Calculated properties

r2SCAN gives Tm2Mn3Si5 (110) (space group #128) (outermost layer Si, subsurface Mn and, on the other side, outermost layer Tm, subsurface Mn) a mean surface energy of 1.77 J/m² and a mean tensile surface stress averaged over directions of 1.3 N/m.

r2SCAN gives Nb2CAs MAX phase (10-11) (outermost layer Nb, subsurface C and, on the other side, outermost layer As, subsurface Nb and C) a mean surface energy of 1.96 J/m² and a mean tensile surface stress averaged over directions of 2.3 N/m.

r2SCAN gives V7S8 (110) (space group #2) (outermost layer half a layer of V, subsurface 2 S, V, VS2 and 2 V) a mean surface energy of 0.91 J/m² and a mean tensile surface stress averaged over directions of 0.9 N/m.

r2SCAN predicts that Sc6Pd7Al16 (100) (space group #225) (outermost layer 4 Al, subsurface Sc and, on the other side, outermost layer 4 Al, subsurface Sc4Pd3) has a mean surface energy of 1.56 J/m² and a mean tensile surface stress averaged over directions of 0.5 N/m.

r2SCAN predicts that Tb2Ni2Zn (101) (space group #71) (outermost layer Zn, subsurface Tb and, on the other side, outermost layer Tb, subsurface 2 Ni) has a mean surface energy of 1.45 J/m² and a mean tensile surface stress averaged over directions of 1.3 N/m.

r2SCAN predicts that SrNi2Si2 (001) (space group #63) (outermost layer Si, subsurface 2 Ni and, on the other side, outermost layer Sr, subsurface Si) has a mean surface energy of 1.08 J/m² and a mean tensile surface stress averaged over directions of -0.2 N/m.

r2SCAN predicts that Ca4MgAu (100) (space group #216) (outermost layer 2 Mg, subsurface Ca and, on the other side, outermost layer 2 Au, subsurface 2 Ca) has a mean surface energy of 0.64 J/m² and a mean tensile surface stress averaged over directions of 0.0 N/m.

r2SCAN gives ZrIrSn (0001) (space group #189) (outermost layer Ir2Sn3, subsurface Zr3Ir and, on the other side, outermost layer Zr3Ir, subsurface Ir2Sn3) a mean surface energy of 1.82 J/m² and a mean tensile surface stress averaged over directions of 0.4 N/m.

r2SCAN gives Zr5AlSn3 (0001) (space group #193) (outermost layer 2 Zr (out of Zr2Al), subsurface Zr3Sn3 and, on the other side, outermost layer Al (out of Zr2Al), subsurface Zr3Sn3) a mean surface energy of 1.69 J/m² and a mean tensile surface stress averaged over directions of 1.5 N/m.

r2SCAN predicts that Mg3Au2Sn (001) (space group #123) (outermost layer Mg, subsurface Au, Mg and Au and, on the other side, outermost layer Sn, subsurface Mg) has a mean surface energy of 0.64 J/m² and a mean tensile surface stress averaged over directions of 0.1 N/m.

r2SCAN predicts that LaYNiPd (001) (space group #38) (outermost layer Y, subsurface Ni and, on the other side, outermost layer La, subsurface Pd) has a mean surface energy of 0.89 J/m² and a mean tensile surface stress averaged over directions of 1.3 N/m.

r2SCAN predicts that CoNb4S8 (10-11) (space group #194) (outermost layer half a layer of S, subsurface Co, 2 S, 2 S and 4 Nb and, on the other side, outermost layer half a layer of S, subsurface 2 S and 4 Nb) has a mean surface energy of 1.01 J/m² and a mean tensile surface stress averaged over directions of 1.0 N/m.

r2SCAN gives the (110) surface plane of TiSb2 (titanium diantimonide) (space group #140) (outermost layer 2 Sb, subsurface Sb and, on the other side, outermost layer Sb, subsurface 2 Ti) a mean surface energy of 0.99 J/m² and a mean tensile surface stress averaged over directions of 2.2 N/m.

r2SCAN predicts that the (10-11) surface of NiAs-type NbS (space group P63/mmc) (ending in S over Nb and, on the other side, ending in Nb over S) has a mean surface energy of 1.13 J/m² and a mean tensile surface stress averaged over directions of 0.4 N/m.

r2SCAN predicts that Y3ScAl4 (100) (space group #123) (outermost layer 4 Al, subsurface Y3Sc and, on the other side, outermost layer Y3Sc, subsurface 4 Al) has a mean surface energy of 1.49 J/m² and a mean tensile surface stress averaged over directions of 1.1 N/m.

r2SCAN predicts that the (100) surface of Pt5InP (space group P4/mmm) (ending in Pt3P over Pt2In and, on the other side, ending in Pt2In over Pt3P) has a mean surface energy of 1.74 J/m² and a mean tensile surface stress averaged over directions of 2.4 N/m.

r2SCAN gives B2 zirconium cobalt (111) (outermost layer Zr, subsurface Co and, on the other side, outermost layer Co, subsurface Zr) a mean surface energy of 2.29 J/m² and a mean tensile surface stress averaged over directions of 2.2 N/m.

r2SCAN gives Hf3GeO8 (112) (space group #121) (outermost layer 2 O, subsurface O and, on the other side, outermost layer O, subsurface O and 2 O) a mean surface energy of 1.45 J/m², a filled surface states above valence top of 0.36 eV, an empty surface states below conduction bottom of 0.60 eV and a mean tensile surface stress averaged over directions of 4.2 N/m.

r2SCAN predicts that YPt2B (0001) (space group #180) (outermost layer YPt2, subsurface B and, on the other side, outermost layer B, subsurface YPt2) has a mean surface energy of 1.86 J/m² and a mean tensile surface stress averaged over directions of 0.7 N/m.

r2SCAN predicts that Ti2Sn (0001) (space group #194) (outermost layer TiSn, subsurface Ti and, on the other side, outermost layer Ti, subsurface TiSn) has a mean surface energy of 1.64 J/m² and a mean tensile surface stress averaged over directions of 1.3 N/m.

r2SCAN gives the (001) surface of YRu2P2 (space group I4/mmm) (ending in Y over P and, on the other side, ending in P over 2 Ru) a mean surface energy of 1.23 J/m² and a mean tensile surface stress averaged over directions of 0.4 N/m.

r2SCAN gives Ba8RhPtAu2 (001) (space group #10) (outermost layer 2 Au, subsurface 2 Ba and, on the other side, outermost layer 2 Ba, subsurface 2 Ba and RhPt) a mean surface energy of 0.49 J/m² and a mean tensile surface stress averaged over directions of 0.0 N/m.

r2SCAN gives the (001) surface of La2AuP2O (space group C2/m) (ending in O over La and, on the other side, ending in P over Au) a mean surface energy of 1.00 J/m² and a mean tensile surface stress averaged over directions of 0.7 N/m.

r2SCAN+U gives Cs2KFeF6 double perovskite (100) (outermost layer F, subsurface 2 Cs and, on the other side, outermost layer KFeF4, subsurface F) a mean surface energy of 0.40 J/m², a filled surface states above valence top of 0.53 eV, an empty surface states below conduction bottom of 0.22 eV and a mean tensile surface stress averaged over directions of 0.5 N/m.

r2SCAN predicts that Co3Pt5 (010) (space group #65) (outermost layer Co2Pt2, subsurface CoPt3 and, on the other side, outermost layer CoPt3, subsurface Co2Pt2) has a mean surface energy of 2.14 J/m² and a mean tensile surface stress averaged over directions of 2.7 N/m.

r2SCAN+rVV10 gives MgCd4Te5 (01-120) (space group #160) (outermost layer MgCd4Te5, subsurface MgCd4Te5) a mean surface energy of 0.39 J/m² and a mean tensile surface stress averaged over directions of 0.2 N/m.

r2SCAN predicts that Sr2TmTaO6 (001) (space group #14) (outermost layer 2 O, subsurface TmTa and, on the other side, outermost layer O, subsurface 2 Sr) has a mean surface energy of 1.25 J/m², a filled surface states above valence top of 0.88 eV and a mean tensile surface stress averaged over directions of 1.0 N/m.

r2SCAN+rVV10 gives Sr3SnS4 (101) (space group #139) (outermost layer half a layer of SnS, subsurface SrS) a mean surface energy of 0.61 J/m² and a mean tensile surface stress averaged over directions of -0.1 N/m.

r2SCAN gives Pt3Ge (110) (space group #140) (outermost layer Pt, subsurface 2 Pt and, on the other side, outermost layer Pt2Ge2, subsurface Pt) a mean surface energy of 1.74 J/m² and a mean tensile surface stress averaged over directions of 2.5 N/m.

r2SCAN predicts that LaNb7O19 (01-11) (space group #150) (outermost layer 3 O, subsurface NbO2 and, on the other side, outermost layer O, subsurface LaO2) has a mean surface energy of 1.07 J/m² and a mean tensile surface stress averaged over directions of 0.6 N/m.

r2SCAN gives the (110) surface of LuZrSb (space group I4/mmm) (ending in Zr over LuSb and, on the other side, ending in LuSb over Zr) a mean surface energy of 1.25 J/m² and a mean tensile surface stress averaged over directions of 1.2 N/m.

r2SCAN gives Heusler Ni2ZrSn (111) (outermost layer Zr, subsurface Ni and, on the other side, outermost layer Ni, subsurface Sn) a mean surface energy of 1.80 J/m² and a mean tensile surface stress averaged over directions of 2.5 N/m.